At the r2SCAN meta-GGA level, a Zn atom (bonded to 4 O; 2.94 Å from the defect) at interstitial H (charge +1; as a hydroxyl; nearest metals Zn at 2.4 Å, Zn at 2.4 Å, Zn at 2.5 Å, Ga at 2.6 Å and Ga at 2.7 Å) in amorphous gallium-zinc oxide (1:1 Ga:Zn) (remark: not checked against measurements; a learned potential made the glass; includes a lasting rearrangement of the glass; without the cell's charged background, about 0.2 eV higher per unit of positive charge; with the core hole its sign may differ) shows a Zn 1s binding energy shift in the initial-state approximation, relative to the Zn mean in the pristine film of 0.00 eV and an initial-state contribution to the Zn 1s binding energy shift, referenced to the same atom with no defect present of -0.04 eV.

At the r2SCAN meta-GGA level, a Zn atom (bonded to 4 O; 2.85 Å from the defect) at interstitial H (charge +1; as a hydroxyl; nearest metals Ga at 2.4 Å, Ga at 2.5 Å, Zn at 2.9 Å, Zn at 3.1 Å and Ga at 3.2 Å) in a-InGaZnO4 (low density, 5.24 g/cc) (remark: not checked against measurements; a learned potential made the glass; without the cell's charged background, about 0.2 eV higher per unit of positive charge; with the core hole its sign may differ) shows a Zn 1s binding energy shift in the initial-state approximation, relative to the Zn mean in the pristine film of -0.09 eV and an initial-state contribution to the Zn 1s binding energy shift, referenced to the same atom with no defect present of -0.01 eV.

According to r2SCAN meta-GGA, a Zn atom (bonded to 4 O; 2.60 Å from the defect) at interstitial H (charge +1; as a hydroxyl; nearest metals Zn at 2.6 Å, Zn at 2.7 Å, Zn at 2.8 Å, Zn at 3.0 Å and Zn at 3.0 Å) in amorphous Ga-Zn oxide (Ga:Zn = 1:5) (remark: not checked against measurements; a learned potential made the glass; includes a lasting rearrangement of the glass; without the cell's charged background, about 0.2 eV higher per unit of positive charge; with the core hole its sign may differ) has a Zn 1s binding energy shift in the initial-state approximation, relative to the Zn mean in the pristine film of 0.78 eV and an initial-state contribution to the Zn 1s binding energy shift, referenced to the same atom with no defect present of -0.02 eV.

At the r2SCAN meta-GGA level, a Zn atom (bonded to 5 O; 3.68 Å from the defect) at an O vacancy holding one H (charge -1; as H on metal; the missing O was bonded to 1 In, 1 Ga and 2 Zn; nearest metals Ga at 1.9 Å, Zn at 2.0 Å, Zn at 2.3 Å, In at 2.9 Å and Zn at 3.5 Å) in a-InGaZnO (In:Ga:Zn = 1:3:6) (remark: not checked against measurements; a learned potential made the glass; it may ionize in a larger cell; metals trap two of the electrons, and in HSE06 such forms are almost never as stable as charge +1; without the cell's charged background, about 0.2 eV higher per unit of positive charge; with the core hole its sign may differ) shows a Zn 1s binding energy shift in the initial-state approximation, relative to the Zn mean in the pristine film of -0.01 eV and an initial-state contribution to the Zn 1s binding energy shift, referenced to the same atom with no defect present of 0.08 eV.

At the r2SCAN meta-GGA level, a Zn atom (bonded to 4 O; to 5 O without the defect; 2.62 Å from the defect) at interstitial H (charge -1; as a hydroxyl; nearest metals Zn at 2.2 Å, In at 2.4 Å, Zn at 2.5 Å, In at 2.6 Å and Zn at 2.6 Å) in amorphous indium-zinc oxide (1:3 In:Zn) (remark: not checked against measurements; a learned potential made the glass; it may ionize in a larger cell; metals trap two of the electrons, and in HSE06 such forms are almost never as stable as charge +1; includes a lasting rearrangement of the glass; without the cell's charged background, about 0.2 eV higher per unit of positive charge; with the core hole its sign may differ) shows a Zn 1s binding energy shift in the initial-state approximation, relative to the Zn mean in the pristine film of -0.01 eV and an initial-state contribution to the Zn 1s binding energy shift, referenced to the same atom with no defect present of 0.36 eV.

At the r2SCAN meta-GGA level, a Zn atom (bonded to 4 O; 2.58 Å from the defect) at interstitial H (charge +1; as a hydroxyl; nearest metals Zn at 2.4 Å, Zn at 2.6 Å, Zn at 2.6 Å, In at 2.7 Å and In at 2.8 Å) in amorphous In-Zn oxide (In:Zn = 1:2) (remark: not checked against measurements; a learned potential made the glass; without the cell's charged background, about 0.2 eV higher per unit of positive charge; with the core hole its sign may differ) shows a Zn 1s binding energy shift in the initial-state approximation, relative to the Zn mean in the pristine film of 0.55 eV and an initial-state contribution to the Zn 1s binding energy shift, referenced to the same atom with no defect present of 0.08 eV.

According to r2SCAN meta-GGA, a Zn atom (neighbours O at 1.97, 1.97, 1.98 and 2.16 Å; nearest metal Ga at 2.69 Å; 2.2 Å from the defect) at an O vacancy (charge +2; the missing O was bonded to 1 Ga and 3 Zn; nearest metals Ga at 1.8 Å, Zn at 2.0 Å, Zn at 2.2 Å, Zn at 2.7 Å and In at 3.6 Å) in a-InGaZnO (In:Ga:Zn = 2:1:2) (remark: not checked against measurements; a learned potential made the glass; without the cell's charged background, about 0.2 eV higher per unit of positive charge; with the core hole its sign may differ) has a Zn 1s binding energy shift in the initial-state approximation, relative to the Zn mean in the pristine film of 0.58 eV and an initial-state contribution to the Zn 1s binding energy shift, referenced to the same atom with no defect present of 0.57 eV.

According to r2SCAN meta-GGA, a Zn atom (bonded to 5 O; 2.50 Å from the defect) at interstitial H (charge +1; as a hydroxyl; nearest metals Ga at 2.3 Å, Ga at 2.3 Å, Zn at 2.4 Å, Zn at 2.5 Å and In at 2.6 Å) in a-InGaZnO (In:Ga:Zn = 2:2:1) (remark: not checked against measurements; a learned potential made the glass; includes a lasting rearrangement of the glass; without the cell's charged background, about 0.2 eV higher per unit of positive charge; with the core hole its sign may differ) has a Zn 1s binding energy shift in the initial-state approximation, relative to the Zn mean in the pristine film of -0.08 eV and an initial-state contribution to the Zn 1s binding energy shift, referenced to the same atom with no defect present of -0.09 eV.

According to r2SCAN meta-GGA, a Zn atom (bonded to 5 O; to 4 O without the defect; 2.44 Å from the defect) at interstitial H (charge -1; as a hydroxyl; nearest metals Zn at 2.4 Å, Zn at 2.5 Å, Zn at 2.6 Å, In at 2.8 Å and Zn at 3.1 Å) in amorphous In-Ga-Zn oxide (In:Ga:Zn = 1:1:2) (remark: not checked against measurements; a learned potential made the glass; it may ionize in a larger cell; metals trap two of the electrons, and in HSE06 such forms are almost never as stable as charge +1; without the cell's charged background, about 0.2 eV higher per unit of positive charge; with the core hole its sign may differ) has a Zn 1s binding energy shift in the initial-state approximation, relative to the Zn mean in the pristine film of -0.16 eV and an initial-state contribution to the Zn 1s binding energy shift, referenced to the same atom with no defect present of -0.06 eV.

According to r2SCAN meta-GGA, a Zn atom (bonded to 4 O; 3.50 Å from the defect) at an O vacancy holding one H (charge +1; as H on metal; the missing O was bonded to 1 In, 1 Ga and 2 Zn; nearest metals Zn at 1.9 Å, In at 2.0 Å, Ga at 2.9 Å, Zn at 3.5 Å and Zn at 3.6 Å) in amorphous In-Ga-Zn oxide (In:Ga:Zn = 5:1:6) (remark: not checked against measurements; a learned potential made the glass; includes a lasting rearrangement of the glass; without the cell's charged background, about 0.2 eV higher per unit of positive charge; with the core hole its sign may differ) has a Zn 1s binding energy shift in the initial-state approximation, relative to the Zn mean in the pristine film of -0.36 eV and an initial-state contribution to the Zn 1s binding energy shift, referenced to the same atom with no defect present of -0.35 eV.

At the r2SCAN meta-GGA level, a Zn atom (bonded to 4 O; to 5 O without the defect; 2.51 Å from the defect) at an O vacancy holding one H (charge -1; as H on metal; the missing O was bonded to 1 In, 2 Ga and 1 Zn; nearest metals Ga at 1.8 Å, In at 2.0 Å, In at 2.2 Å, Zn at 2.5 Å and In at 3.2 Å) in a-InGaZnO (In:Ga:Zn = 1:2:1) (remark: not checked against measurements; a learned potential made the glass; the structure isn't a minimum in HSE06; metals trap two of the electrons, and in HSE06 such forms are almost never as stable as charge +1; without the cell's charged background, about 0.2 eV higher per unit of positive charge; with the core hole its sign may differ) shows a Zn 1s binding energy shift in the initial-state approximation, relative to the Zn mean in the pristine film of 0.00 eV and an initial-state contribution to the Zn 1s binding energy shift, referenced to the same atom with no defect present of -0.28 eV.

At the r2SCAN meta-GGA level, a Zn atom (bonded to 3 O; to 4 O without the defect; 2.26 Å from the defect) at an O vacancy holding one H (charge +1; as H on metal; the missing O was bonded to 1 Ga and 2 Zn; nearest metals Ga at 1.9 Å, Zn at 2.0 Å, Zn at 2.3 Å, In at 3.0 Å and Ga at 3.4 Å) in amorphous In-Ga-Zn oxide (In:Ga:Zn = 5:1:3) (remark: not checked against measurements; a learned potential made the glass; without the cell's charged background, about 0.2 eV higher per unit of positive charge; with the core hole its sign may differ) shows a Zn 1s binding energy shift in the initial-state approximation, relative to the Zn mean in the pristine film of 1.26 eV and an initial-state contribution to the Zn 1s binding energy shift, referenced to the same atom with no defect present of 1.03 eV.

According to r2SCAN meta-GGA, a Zn atom (bonded to 4 O; 3.46 Å from the defect) at an O vacancy holding one H (charge +1; as H on metal; the missing O was bonded to 3 In and 1 Zn; nearest metals Zn at 2.0 Å, In at 2.2 Å, In at 2.2 Å, In at 2.7 Å and Zn at 3.3 Å) in amorphous indium-zinc oxide (1:1 In:Zn) (remark: not checked against measurements; a learned potential made the glass; without the cell's charged background, about 0.2 eV higher per unit of positive charge; with the core hole its sign may differ) has a Zn 1s binding energy shift in the initial-state approximation, relative to the Zn mean in the pristine film of -0.32 eV and an initial-state contribution to the Zn 1s binding energy shift, referenced to the same atom with no defect present of -0.06 eV.